Computed values

[SOGGA11] TiPtPd2 (Cmcm): formation energy per atom = -0.76 eV atom⁻¹
[PBEsol] CsK2InCl6 (R3): formation energy per atom = -1.70 eV atom⁻¹
[r2SCAN] GeO2 (I-4m2): formation energy per atom = -1.73 eV atom⁻¹ [observed: GeO2 (phase not stated): formation enthalpy = -580 kJ/mol, or -2.004 eV/atom (298 K)]
[vdW-DF3-opt1] Ta2Zr2GeSi (P4mm) (remark: doubtful: it includes the strain energy of another functional's geometry): formation energy per atom = -0.30 eV atom⁻¹
[PET-OMat-S (machine-learned potential)] Pt2MgGa (P4/mmm): formation energy per atom = -0.72 eV atom⁻¹
[r2SCAN] TlBiF4 (R-3m): formation energy per atom = -2.35 eV atom⁻¹
[SCAN] Ni2WCu (P4/mmm): formation energy per atom = 0.04 eV atom⁻¹
[RPA@r²SCAN] LiRhS2 (P-3m1): formation energy per atom = -1.00 eV atom⁻¹
[r2SCAN] BaCdSnO4 (Pmc21): formation energy per atom = -1.98 eV atom⁻¹
[SG4] YRu2GeAs (I4mm): formation energy per atom = -0.76 eV atom⁻¹
[WC] HfZr3Pd2 (P4mm): formation energy per atom = -0.52 eV atom⁻¹
[HSE06] NaPH2 (Imm2): formation energy per atom = -0.22 eV atom⁻¹
[PET-OMat-S (machine-learned potential)] LaPtNAs (P4/nmm): formation energy per atom = -0.80 eV atom⁻¹
[OFR2] Fe2AlSi2 (P-3m1): formation energy per atom = -0.28 eV atom⁻¹
[LDA] MgScPtAu (F-43m): formation energy per atom = -0.92 eV atom⁻¹
[LDA] Sr4PbS5 (I4/m): formation energy per atom = -1.98 eV atom⁻¹
[HSE06] CuIn2AsTe2 (I-4m2): formation energy per atom = -0.41 eV atom⁻¹
[mBEEF] Ca4ClF3At4 (I-42m) (remark: doubtful: it includes the strain energy of another functional's geometry): formation energy per atom = -2.77 eV atom⁻¹
[TM] Na2MoBr6 (R-3) (remark: doubtful: it includes the strain energy of another functional's geometry): formation energy per atom = -1.18 eV atom⁻¹
[MS2] Ba2AuP (R3m) (remark: doubtful: it includes the strain energy of another functional's geometry): formation energy per atom = -0.85 eV atom⁻¹
[r2SCAN] MoNiGe (P-6m2): formation energy per atom = -0.04 eV atom⁻¹
[SCAN+rVV10] Hg2SnGeSb4 (I-4): formation energy per atom = 0.05 eV atom⁻¹
[rev-vdW-DF2] Si3C (P63mc): formation energy per atom = 0.29 eV atom⁻¹
[MACE-MPA-0 (machine-learned potential)] Ta2V3C2N3 (P-6m2): formation energy per atom = -0.68 eV atom⁻¹
[MACE-MPA-0 (machine-learned potential)] PdPt7Si4 (I-42m): formation energy per atom = -0.72 eV atom⁻¹
[SCAN+rVV10] Mo3S5Se (Cm) (remark: doubtful: it includes the strain energy of another functional's geometry): formation energy per atom = -0.73 eV atom⁻¹
[r2SCAN] LiVPd2 (P4/mmm): formation energy per atom = -0.29 eV atom⁻¹
[rSCAN] HfTiGe2Si2 (C2) (remark: doubtful: it includes the strain energy of another functional's geometry): formation energy per atom = -0.42 eV atom⁻¹
[PBEsol+D3] BaCdOSe (P63mc) (remark: doubtful: it includes the strain energy of another functional's geometry): formation energy per atom = -1.66 eV atom⁻¹
[r²SCAN+rVV10] Ba4PbTeSe4 (I4/m): formation energy per atom = -1.98 eV atom⁻¹
[PBEsol] Zn5S2Te3 (R3m): formation energy per atom = -0.50 eV atom⁻¹
[vdW-DF3-opt1] SrB2SiS6 (P1): formation energy per atom = -1.02 eV atom⁻¹